Li2SrSiTe4 (space group I-42m) / r2SCAN+rVV10 / shear modulus 16 GPa / elastic modulus 40 GPa
In$_{2}$O(PO$_{4}$) (space group P-1) / DFT (r2SCAN) / shear modulus 52 GPa / elastic modulus 133 GPa
Al2V4O9 (space group P-3c1) / DFT (r2SCAN) / shear modulus 105 GPa / elastic modulus 272 GPa
Hf4CN (space group I41md) / DFT (r2SCAN) / shear modulus 106 GPa / elastic modulus 268 GPa
PbLa4Te3 (space group I4/mmm) / DFT (r2SCAN) / shear modulus 29 GPa / elastic modulus 74 GPa
Cu$_{3}$Zr$_{3}$Te$_{8}$ (space group R-3m) / DFT (r2SCAN) / shear modulus 15 GPa / elastic modulus 40 GPa
Th2Pd2In (space group P4/mbm) / DFT (r2SCAN) / shear modulus 34 GPa / elastic modulus 93 GPa
Fe$_{3}$Co$_{7}$ (space group P4/mmm) / r2SCAN+rVV10 / shear modulus 117 GPa / elastic modulus 296 GPa
Ba2GdMoO6 (space group C2/m) / r2SCAN+U / shear modulus 65 GPa / elastic modulus 168 GPa
Zr$_{4}$TiN$_{5}$ (space group I4/m) / DFT (r2SCAN) / shear modulus 158 GPa / elastic modulus 395 GPa
La$_{4}$Co$_{2}$Sn$_{5}$ (space group C2/m) / DFT (r2SCAN) / shear modulus 36 GPa / elastic modulus 91 GPa
BaSrMgP$_{2}$ (space group Cmc2$_{1}$) / r2SCAN+rVV10 / shear modulus 25 GPa / elastic modulus 63 GPa